First-principles data

According to r2SCAN, TaRb2SBr5 in I4mm has a ΔEf of -1.63 eV/atom.
At the RPA@r2SCAN level, B5AlN4As2 in R3 shows a ΔEf of -0.41 eV/atom.
According to PET-OMAD-S (machine-learned potential), Hg3MgS2Se2 in Fmm2 has a ΔEf of -0.46 eV/atom.
According to GAM, Ga2Co4Y2La in C2/m (remark: doubtful: it includes the strain energy of another functional's geometry) has a ΔEf of -0.11 eV/atom.
According to r2SCAN+rVV10, MgCo2O4 in Fd-3m (remark: doubtful: it includes the strain energy of another functional's geometry) has a ΔEf of -1.92 eV/atom.
At the PBEsol level, NbRhCoCu in F-43m shows a ΔEf of -0.19 eV/atom.
At the r2SCAN level, TiTa2O6 in Cm shows a ΔEf of -3.07 eV/atom.
At the HSE06 level, In6Sr2Si in P-3m1 shows a ΔEf of -0.26 eV/atom.